Computed values

At the DFT (PBEsol) level, NbMoCo₁₀ (R3̄) shows an E_f of 0.04 eV/atom.
According to DFT-LDA, MgSnV2O8 (Amm2) has an E_f of -2.19 eV/atom.
At the DFT (r2SCAN) level, Ba₃HfZr₂O₉ (Cmmm) shows an E_f of -3.69 eV/atom.
At the DFT-LDA level, TiSiC₂ (P4̄m2) shows an E_f of -0.01 eV/atom.
According to TPSS, PTO (PbTiO₃) (Amm2) (remark: doubtful: it includes the strain energy of another functional's geometry) has an E_f of -2.37 eV/atom. Experimentally, PbTiO3 (macedonite, P4mm) has a formation enthalpy of -1198.7 kJ/mol, or -2.4847 eV/atom (298.15 K).
According to MACE-MPA-0 (machine-learned potential), MgCdAlGa₃Se₈ (R3m) has an E_f of -0.64 eV/atom.
At the PET-OMat-S (machine-learned potential) level, cobalt monosilicide (CoSi) (P6₃/mmc) shows an E_f of 0.07 eV/atom. As measured, CoSi (P213) has a formation enthalpy of -100 kJ/mol (298 K).
According to PBE+D3(BJ), AuAlI₄ (R3̄m) has an E_f of -0.42 eV/atom.
At the r2SCAN+rVV10 level, Ga₅AlP₆ (P3m1) (remark: doubtful: it includes the strain energy of another functional's geometry) shows an E_f of -0.54 eV/atom.
At the DFT (r2SCAN) level, Fe₄Co₅Ni (P4/mmm) shows an E_f of -0.16 eV/atom.
According to DFT (r2SCAN), IrPt₃Si₄ (Pm) (remark: doubtful: it includes the strain energy of another functional's geometry) has an E_f of -0.74 eV/atom.
According to MACE-MPA-0 (machine-learned potential), BaSnZr₂O₆ (Amm2) has an E_f of -2.96 eV/atom.
At the DFT (PBEsol) level, TiMoN₂ (P6̄m2) shows an E_f of -1.25 eV/atom.
At the MACE-MPA-0 (machine-learned potential) level, PbCd₃Se₂Te₂ (Cm) shows an E_f of -0.47 eV/atom.
According to DFT (PBE), CdSnSTe (P3m1) (remark: doubtful: it includes the strain energy of another functional's geometry) has an E_f of -0.29 eV/atom.
At the DFT (PBEsol) level, CoPd₂Si₆ (Immm) shows an E_f of -0.39 eV/atom.